First-principles data

3C-SiC (F-43m), niobium at the carbon position (Nb_C) by DD-RSH-CAM → closest niobium–silicon distance, charge state 0 2.28 Å, Nb displacement from the ideal lattice site, charge state 0 1.05 Å
ordered Ge0.25Si0.75 (P-4m2), niobium at the germanium position (Nb_Ge), an ordered alloy by HSE06 hybrid DFT → closest niobium–silicon distance, charge state +1 2.45 Å, Nb displacement from the ideal lattice site, charge state +1 0.88 Å, closest niobium–silicon distance, charge state 0 2.46 Å, Nb displacement from the ideal lattice site, charge state 0 0.57 Å, closest niobium–silicon distance, charge state -1 2.49 Å, Nb displacement from the ideal lattice site, charge state -1 0.03 Å